Calculated properties

| Formula | Symmetry | Theory | Interband ε2 (0.5 eV) | Interband ε2 (0.75 eV) | Interband ε2 (1 eV) | Interband ε2 (1.25 eV) | Interband ε2 (1.5 eV) | Interband ε2 (2 eV) |
|---|---|---|---|---|---|---|---|---|
| MgPt3Ga3 | R-3, no. 148 | r²SCAN | 53 | 39 | 32 | 28 | 26 | 26 |